{"formula": "pristine Rh(111) slab", "case": "band of the up-and-down vibration of H bonded to three Rh (one mode per cell) at the reacting site before the step Et* + H* → C2H6 (earlier: C2H6 dissociates at a bond to H), 1.0 nm² cell", "xc": "rev-vdW-DF2", "remark": "not checked against measurements", "per-cell infrared absorption intensity for light polarized normal to the surface [km/mol]": 0.1}
{"formula": "aqueous conversion of [Fe(C6H6O7)(H2O)3] (octahedral, quintet, ligand bound by 1 alcohol OH and 2 carboxyl O, protonated at carboxyl O and coordinated alcohol O) to [Fe(C6H6O7)(H2O)4] (octahedral, quintet, ligand bound by 1 alcohol OH and 1 carboxyl O, protonated at carboxyl O and coordinated alcohol O)", "case": "balanced by liquid water; ligand, in any protonation state: citrate", "xc": "PBE0-D3(BJ)/SMD//B3LYP-D4 with no outer waters", "remark": "not checked against measurements", "standard ΔG at 25 °C [kJ mol⁻¹]": 16.2}
{"formula": "bare Pt(111)", "case": "ordered monolayer of the phosphonic acid C12H27O3P (R-PO(OH)2 → RPO3H* + ½ H2, R = dodecyl), 3.75 molecules per nm², 1 per cell", "xc": "rev-vdW-DF2", "remark": "this kind of calculation missed its lab check", "SAM thickness (uncoated surface's top atom to molecules' top atom, H atoms excluded) [angstrom]": 13.0}
{"formula": "BH3* → BH2* + H* on Ir(111) with 2.5 Me-amd per nm²", "case": "1.61 nm² cell, Me-amd: N,N'-dimethylacetamidinate", "xc": "harmonic transition-state theory on optB88-vdW//rev-vdW-DF2", "remark": "the same calculation in rev-vdW-DF2 missed its lab check on clean surfaces' barriers; any barrier to entering the layer is left out; no saddle was found on the path; further bonds break past the saddle", "common logarithm of the reaction probability per surface collision from the gas phase at 300 °C, layer blocking not included": 0.0}
{"formula": "p(2×2)-O on Ru(0001) at a quarter monolayer in hcp hollows", "case": "band of the up-and-down vibration of H bonded to three Ru (2 modes per cell) at the reacting site after the step H2 → H* + H* (H2 dissociates at a bond to H), 1.0 nm² cell", "xc": "PBEsol", "remark": "not checked against measurements; the product may have lower forms", "per-cell infrared absorption intensity for light polarized normal to the surface [km/mol]": 0.1}
{"formula": "gallium aluminum phosphide (Ga3AlP4)", "sg": "P-43m", "case": "cadmium substitutional on gallium (Cd_Ga), an ordered alloy", "xc": "r2SCAN", "no. of unpaired e⁻ (charge 0)": 1, "no. of unpaired e⁻ (charge -1)": 0.0, "on-site magnetic moment of Cd in the 0 charge state, integrated over the PAW sphere [Bohr magnetons]": 0.04}
{"formula": "SiH2I2(ads) → SiH2I(ads) + I(ads) over I-precovered (5.1 per nm²) Co/Si-terminated CoSi(100)", "case": "1.17 nm² cell", "xc": "rev-vdW-DF2", "remark": "this method missed its lab check on clean surfaces' barriers; it may split as it lands; the layer rearranges into a higher form than its reference, and a lower one may exist; the search may have missed a lower arrangement of the layer; only an estimate, as no saddle converged", "activation energy from the adsorbed reactant [eV]": 1.20}
{"formula": "a-InGaZnO (In:Ga:Zn = 4:1:1)", "case": "O atom (bonded to 2 In and 1 Zn; 3.20 Å from the defect) at interstitial H (charge +1; as a hydroxyl; nearest metals In at 2.7 Å, Zn at 2.7 Å, Zn at 2.8 Å, In at 2.8 Å and In at 2.9 Å)", "xc": "r2SCAN", "remark": "not checked against measurements; a learned potential made the glass; without the cell's charged background, about 0.2 eV higher per unit of positive charge; with the core hole its sign may differ", "O 1s BE shift (initial state only) vs. mean O BE of the defect-free film [eV]": -0.08, "initial-state ΔBE(O 1s) vs. the same atom without the defect [eV]": 0.09}
{"formula": "cubic yttrium(III) oxide", "case": "germanium substitutional on yttrium neighboring a zirconium substitutional on yttrium (Ge_Y–Zr_Y), charge +1, spin 1/2, on the Y site with 6 O at a mean 2.28 Å and the Y site with 6 O at a mean 2.28 Å, about C1 symmetry, nucleus: O with 1 Ge at 1.84 Å and 3 Y at 2.33 to 2.44 Å, 1.84 Å from the atom with the most spin", "xc": "HSE06", "remark": "this charge is never the stable one", "integrated p spin density inside the atomic PAW sphere [electrons]": 0.065}
{"formula": "Cu on the Al site at the coincidence interface between RuAl(110) and N-terminated TiN(111)", "case": "one solute atom per 1.64 nm², matched at 13:21 surface cells, rotated by 11.3°, TiN strained by 1.7% and -1.2%", "xc": "RPBE", "remark": "not checked against measurements; an idealized interface, with no sites tried inside the TiN", "energy change on moving the solute from a substitutional site in bulk RuAl to the most stable segregation site [eV]": -0.20}
{"formula": "Si(111), with one H on each top Si atom", "case": "ordered monolayer of the alkene C8H3F5 (Si-H* + R-CH=CH2 → Si-CH2CH2R*, R = pentafluorophenyl)", "xc": "rev-vdW-DF2", "remark": "not checked against measurements; a small difference, which magnifies errors", "ΔE_rxn per additional molecule for a coverage change from 2.61 to 3.13 nm⁻² (exothermic if negative) [eV]": -2.1, "ΔE_rxn per additional molecule for a coverage change from 3.13 to 3.91 nm⁻² (exothermic if negative) [eV]": -2.3}
{"formula": "the gas-phase protolysis SiH(N(CH3)2)3 + CH3SH → Si(N(CH3)2)3(SCH3) + H2", "xc": "ωB97X-D3(BJ)", "singlet TS entropy relative to isolated reactants (T = 298 K, p = 1 bar) [J/(mol K)]": -187.7, "ZPE(TS) − ΣZPE(isolated reactants) for the singlet path [kJ mol⁻¹]": 0.7}